HSE predicts that the (100) surface of Nb8V2Mo (C2/m) (15.1 Å film) (remark: doubtful: it includes the strain energy of another functional's geometry) has a surface energy of 2.72 J/m2. vdW-DF2 gives Ti2VS3 (P6322) a density of states within about 0.4 eV of the Fermi level of 0.928 states/eV per atom and an energy of mixing from TiS and VS in the P63/mmc structure of -4.160 meV/atom. r²SCAN predicts that a neutral interstitial Xe atom in Yb$_{2}$Sn (P6$_{3}$/mmc) (36-atom simulation cell, Sn-rich chemical potentials) has a formation energy of 4.61 eV. vdW-DF3-opt2 predicts that Sc3Au3ZnSn2 (Amm2) (remark: doubtful: it includes the strain energy of another functional's geometry) has a formation energy of -0.69 eV/atom. DFT-LDA predicts that ScZr$_{2}$Co (100) (Pnma) (9.2 Å thick film) has a work function of 3.73 eV. PET-OMat-S (machine-learned potential) predicts that the (11-20) surface of TbTlSe2 (R-3m) (6.2 Å film) has a surface energy of 0.61 J/m2. r²SCAN gives an As substitutional on Se in PbSe$_{2}$ (I4/mcm) (1-in-16 replacement) a computed gap between filled and empty levels of 0.000 eV. r2SCAN-L predicts that CaZn11 (I41/amd) (remark: doubtful: it includes the strain energy of another functional's geometry) has a formation energy of -0.17 eV/atom. sX-LDA gives PdAsS (001) (P2$_{1}$3) (11.8 Å thick film) (remark: doubtful: this k-mesh is coarse for a metal) an ionization potential of 5.51 eV. r²SCAN predicts that Fe$_{3}$Co$_{2}$ (I4/mmm) (remark: doubtful: it includes the strain energy of another functional's geometry) has a formation energy of -0.18 eV/atom. GGA-PBEsol predicts that Fe$_{4}$CoNi$_{11}$ (P4/mmm) has an elastic constant C13 of 178.7 GPa, an elastic constant C33 of 329.3 GPa, an elastic constant C44 of 158.4 GPa, a largest spin moment on one atom of 2.865 μB and a Poisson's ratio (Hill average) of 0.284. r²SCAN predicts that Mo substituting for Ru in Ru2Al3 (I4/mmm) (1 in 10) has a density of states within about 0.4 eV of the Fermi level of 0.288 states/eV per atom. HSE03+SOC gives the (110) surface of Mg2AuSn (P4/mmm) (9.2 Å film) a work function of 3.74 eV. r2SCAN+D3(BJ) gives the (100) surface of LaPtInGa2 (P4/nmm) (6.6 Å film) a computed band gap of 0.00 eV. r²SCAN predicts that a Fe substitutional on Co in Sc$_{3}$CoPd$_{2}$ (P4/mmm) (1-in-4 replacement) (remark: doubtful) has a substitution energy of 0.75 eV. HSE gives a neutral Ca vacancy (13-fold site) in Ca$_{6}$AuAg (I4/mmm) (32-atom host supercell) a density of states within about 0.4 eV of the Fermi level of 0.741 states/eV per atom. HSE predicts that the (010) surface of BaSr2FeO5 (Immm) (11.7 Å film) (remark: doubtful: it includes the strain energy of another functional's geometry) has a surface energy of 0.94 J/m2. GGA-PBEsol gives NaTbSe$_{2}$ (R-3m) a lattice constant a of 4.108 Å, a lattice constant c of 20.62 Å, a density of 5.619 g/cm³, a mean distance to the nearest neighbour of 2.892 Å and a shortest distance between two atoms of 2.853 Å. In the lab, it shows a = 4.142, c = 20.8 Å (NaFeO2 type). GGA-PBEsol gives a neutral Pd vacancy in Pt$_{2}$PdAl (P4/mbm) (32-atom host supercell) a density of states within about 0.4 eV of the Fermi level of 0.588 states/eV per atom. HLE17 predicts that a Pd substitutional on Ti in beta-Al$_{2}$TiO$_{5}$ (1-in-6 replacement) has a computed widest gap near the Fermi level of 1.549 eV and a computed gap between filled and empty levels of 1.549 eV. rVV10 gives a neutral native Ta interstitial in HfTaSSe$_{3}$ (P3m1) (24-atom supercell, elemental reference states) a formation energy of 0.57 eV. r²SCAN predicts that TaWMo$_{2}$P$_{4}$ (11-20) (P3m1) (8.1 Å thick film) has a mean distance to the nearest neighbour of 2.417 Å, a distance between the film's outermost nuclei of 6.792 Å and a shortest distance between two atoms of 2.363 Å. GGA-PBEsol gives a Sn substitutional on Sb in Mg$_{2}$RhCoSb$_{2}$ (C2/c) (1-in-8 replacement) a density of states within about 0.4 eV of the Fermi level of 0.578 states/eV per atom, a spin polarisation near the Fermi level of -1.09 %, a net spin moment of the cell of 3.373 μB and a largest spin moment on one atom of 0.805 μB. r²SCAN predicts that BaAu2GaAl (P4/nmm) has a formation energy of -0.64 eV/atom. GGA-PBEsol gives GdCuCd (10-10) (P-62m) (19.2 Å thick film) a work function of 3.18 eV. DFT-LDA predicts that Ta$_{2}$NbSi$_{2}$ (100) (P4/mbm) (6.7 Å thick film) has a density of states within about 0.2 eV of the Fermi level of 0.944 states/eV per atom. r²SCAN predicts that a Li substitutional on Si in β-Y$_{2}$Si$_{2}$O$_{7}$ (C2/m) (1-in-6 replacement) has a lattice constant a of 6.887 Å, a lattice constant b of 9.006 Å, a lattice constant c of 4.844 Å, a mean distance from the doped site to its 4 nearest neighbours of 1.806 Å and a change in volume per atom of 2.538 %. GGA-PBEsol predicts that CrFe5Ni6 (C2/m) (remark: doubtful) has a density of states within about 0.4 eV of the Fermi level of 0.943 states/eV per atom, a spin polarisation near the Fermi level of -26.76 %, a shear modulus (Hill average) of 107.9 GPa, a Young's modulus (Hill average) of 276.3 GPa, a largest spin moment on one atom of 2.525 μB and a Poisson's ratio (Hill average) of 0.280. PET-OMat-S (machine-learned potential) predicts that Sr2InSn (Fm-3m) has a volume of 33.7 Å³/atom. HSE gives a neutral Ta vacancy (next to 12 Cr, 3 Ga and 1 Ta) in Ta3Cr8Ga (P3m1) (36-atom cell, from the pure elements) (remark: doubtful: it includes the strain energy of another functional's geometry) a formation energy of 5.75 eV. r²SCAN gives a neutral Te-on-S antisite in Cd2STe (I-42d) (40-atom cell, from the pure elements) a formation energy of 0.60 eV. r²SCAN predicts that a neutral Cl vacancy (site 1 of 2) in Ag$_{2}$PbSnCl$_{6}$ (R3) (30-atom host supercell) has a mean outward shift of the defect site's first shell of neighbours of -0.677 Å and a largest shift of a host atom of 1.306 Å.